Task: estimate the r²SCAN+U result for Cr₄OF₁₁ (space group P2).
Answer: shear modulus G 50.9 GPa, E-modulus 114 GPa, Poisson's ratio 0.12, ρ 3.93 g/cc, inverse volume compressibility 45.6 GPa and universal anisotropy index (5G_V/GR + KV/KR − 6) 2.6

Q: What does r2SCAN give for ScPd₅Pt₆ (space group Immm)?
A: The avg. Bader charge (Sc) is 1.70 e, the avg. Bader charge (Pd) is 0.04 e and the avg. Bader charge (Pt) is -0.32 e.